Computed values

Formula & Symmetry & Theory & CBM effective mass [m0] \\
\hline
HfPbGeSiO8 & P-1 & LDA & 0.36 \\